First-principles data

| formula | case | theory | result |
|---|---|---|---|
| gaseous Mo(OSiH2OSiH2OSiH2Cl)Cl4 | - | ωB97X-D3(BJ) | molecular dipole moment 3.71 D |
| gaseous Ru(OSiH3)Cp(CO)2 | - | ωB97X-D3(BJ) | molecular dipole moment 5.44 D |
| gaseous LaCp2Ph | - | PBE0-D3(BJ) | dipole moment μ 2.72 D; energy of the highest occupied molecular orbital -6.18 eV; calculated HOMO-LUMO energy gap 4.84 eV; ZPE 671.2 kJ mol⁻¹; S⦵(298 K) 546 J/(mol K); harmonic ν̃ of the most intense IR band 785 cm-1 |
| an isolated pair of neutral Sr and Mo atoms | lowest electronic state found, positive if the Mo end is positive | scalar-relativistic r2SCAN | permanent dipole moment (PDM) at R = 2.4 Å -2.61 D; permanent dipole moment (PDM) at R = 2.6 Å -2.65 D; permanent dipole moment (PDM) at R = 2.8 Å -0.60 D; permanent dipole moment (PDM) at R = 3 Å -0.79 D |